Computed values

At the RPBE ΔSCF on r2SCAN+rVV10 geometries level, a Bi atom (bonded to 3 Cl) of gaseous bismuth trichloride (BiCl3) (free molecule) (remark: its lab check passed, but lacked some of these elements) shows a core-level Bi 4f7/2 binding-energy shift (relative to Bi bonded to 3 C in gaseous BiMe3) of 3.15 eV.